Simulation summary

HSEsol predicts that Ti4NbCo in P4/mmm (under +6.75% shear between [001] and [100]) has a N(E) within ~0.2 eV of EF of 0.753 states/eV per atom, a DOS spin polarization near EF of 3.85 %, a maximum local spin moment of 1.525 μ_B, an energy relative to the unstrained structure of 14.96 meV per atom and a τ_shear of 4.204 GPa. hybrid DFT (HSE06) gives Lu6AlGaN2 in Fm-3m (on the lattice of Sc6AlGaN2) a calculated band gap of 0.00 eV. hybrid DFT (HSE06) gives Ag3B in P6322 (remark: doubtful: it includes the strain energy of another functional's geometry) an E_form of 0.58 eV per atom. optB88-vdW gives Mg4RhCu in I422 (+4.5% shear strain between [110] and [001]) a N(E) within ~0.2 eV of EF of 0.253 states/eV per atom.